First-principles data

Calculations on a substitutional lead impurity at the boron site in cubic BAs with r²SCAN yield a lead Bader net charge at a total defect charge of +1 of 0.44 e and a lead Bader net charge at a total defect charge of 0 of 0.40 e.
With r2SCAN+rVV10, we obtain for Pb on Bi's site in rhombohedral Bi2Se3 (R-3m) a lead Bader net charge at a total defect charge of -1 of 0.90 e.
Calculations on Pb on Ti's site in cubic SrTiO3 (Pm-3m) with r²SCAN yield a lead Bader net charge at a total defect charge of 0 of 2.24 e and a lead Bader net charge at a total defect charge of -2 of 1.41 e.